First-principles data

We ran PET-OMAD-S (machine-learned potential) on the (11-20) surface of In3AlSb4 [P3m1] (9.1 Å film) and found that its surface energy is 0.40 J/m².
We ran r2SCAN+rVV10 on a (11-20)-oriented surface of trigonal In3Ni2 [P-3m1, trigonal] (8.7-Å-thick slab) (remark: doubtful: it includes the strain energy of another functional's geometry) and found that its surface energy is 1.31 J/m².
When a (001)-oriented surface of orthorhombic perovskite InO3Y (5.5-Å-thick slab) is calculated with HISS (remark: doubtful: it includes the strain energy of another functional's geometry), the surface energy is 1.48 J/m².
We ran r²SCAN on the (11-20) surface of MnHgSe2 [R-3m] (6.7 Å film) and found that its surface energy is 0.46 J/m².
When a (100)-oriented surface of tetragonal Ag2AlBSe4 [I-4, tetragonal] (11.5-Å-thick slab) is calculated with r²SCAN (remark: doubtful: it includes the strain energy of another functional's geometry), the surface energy is 0.66 J/m².
We ran PBEsol+SOC on the (110) surface of PuRu [Pm-3m] (11.7 Å film) (remark: doubtful) and found that its surface energy is 1.40 J/m².
We ran HSE06 on a (10-10)-oriented surface of trigonal AgAl5 [P-3m1, trigonal] (5.0-Å-thick slab) (remark: doubtful: it includes the strain energy of another functional's geometry) and found that its surface energy is 0.85 J/m².
When a (10-11)-oriented surface of trigonal O6SnTi2 [P-31m, trigonal] (12.4-Å-thick slab) is calculated with r²SCAN, the surface energy is 0.95 J/m².
When a (110)-oriented surface of orthorhombic Ba4GaO [Pmn21, orthorhombic] (12.4-Å-thick slab) is calculated with optB88-vdW (remark: doubtful: it includes the strain energy of another functional's geometry), the surface energy is 0.67 J/m².
When a (11-20)-oriented surface of rhombohedral Al4Ge2NiY [R-3m, rhombohedral] (10.2-Å-thick slab) is calculated with BEEF-vdW (remark: doubtful: it includes the strain energy of another functional's geometry), the surface energy is 1.29 J/m².
We ran GGA-PBEsol on the (100) surface of Mg2CdZn2Se5 [Imm2] (6.2 Å film) and found that its surface energy is 0.45 J/m².
We ran rev-vdW-DF2 on a (001)-oriented surface of anticotunnite Li2O (5.8-Å-thick slab) (remark: doubtful: it includes the strain energy of another functional's geometry) and found that its surface energy is 0.72 J/m².